Calculated properties

Within BEEF-vdW, N substituting for C (site 1 of 2) in Mo2C [P-31m] (1 in 9) (remark: doubtful: it includes the strain energy of another functional's geometry) is found to have an energy of substitution of -0.34 eV.
Within DFT-r2SCAN, a zinc atom occupying a silver lattice site in trigonal Ag1 Cu3 Ti2 [P3m1, trigonal] (1 in 9) (remark: doubtful: the cell may not be fully relaxed) is found to have an electronic DOS in a window of about ±0.4 eV centered on the Fermi energy of 0.720 states/eV per atom.